Simulation summary

| Crystal | Case | Functional | Remark | Integrated spin magnetization in the atom's Voronoi volume [electrons] |
|---|---|---|---|---|
| Si | hydrogen interstitial, charge 0, spin 1/2, about D3d symmetry, nucleus: Si with 4 Si at 2.35 to 2.36 Å, 5.69 Å from the atom with the most spin, mean of 6 alike | PBEsol on HSE06 geometries | this charge is never the stable one; probably depends on the cell's size | 0.011 |
| 4H-SiC | phosphorus–nitrogen defect pair (P_C–N_C), 4H polytype, charge +1, spin 1/2, on the hexagonal site of C and the hexagonal site of C, about C1 symmetry, nucleus: Si with 3 C at 1.87 to 1.89 Å and 1 N at 1.90 Å, 2.74 Å from the atom with the most spin | DD-PBE0 on HSE06 geometries | sensitive to the k-mesh | 0.086 |